1. Na2SrSe2 (P-3m1): SOGGA hole mass (harmonic mean over directions) 1.254 m_e
2. LiCuSiS3 (P1), m/n superlattice, m = 1, n = 1: LDA (remark: doubtful) hole mass (harmonic mean over directions) 0.703 m_e
3. ordered Cs0.5Rb0.5Mg0.5Cd0.5Sb (Pm), m/n superlattice, m = 2, n = 2: HSE hole mass (harmonic mean over directions) 0.415 m_e, shear modulus (Hill average) 11.75 GPa, Young's modulus (Hill average) 29.07 GPa, Poisson's ratio (Hill average) 0.237, longitudinal speed of sound in a polycrystal 2.718 km/s, transverse speed of sound in a polycrystal 1.596 km/s
4. Sr2FeCuO4 (C2/m), 2 + 2 superlattice: HSE (remark: not the ground state) hole mass (harmonic mean over directions) 0.893 m_e, largest spin moment on one atom 2.674 μB
5. CaMgGeSiN4 (I-4), m/n superlattice, m = 1, n = 1: BLYP hole mass (harmonic mean over directions) 1.400 m_e
6. ordered Hf0.5Zr0.5O2 (P21), m/n superlattice, m = 2, n = 2: r²SCAN (remark: doubtful) hole mass (harmonic mean over directions) 2.920 m_e
7. ordered Sr1.5Ca0.5AgSb (P-4m2): r²SCAN (remark: doubtful: the gap is so narrow that the bands may be inverted) hole mass (harmonic mean over directions) 0.072 m_e
8. AgGa3As2Se2 (P-4m2): r²SCAN hole mass (harmonic mean over directions) 0.141 m_e
9. ordered Rb0.5K0.5O (C2/m), m/n superlattice, m = 2, n = 2: GGA-PBEsol (remark: doubtful) hole mass (harmonic mean over directions) 6.406 m_e
10. CuCNSe (R3m): revTPSS hole mass (harmonic mean over directions) 0.563 m_e
11. chalcopyrite MgSiP2: SCAN+rVV10 hole mass (harmonic mean over directions) 0.371 m_e
12. GeSeS (Pc), m/n superlattice, m = 1, n = 1: vdW-DF-cx hole mass (harmonic mean over directions) 0.555 m_e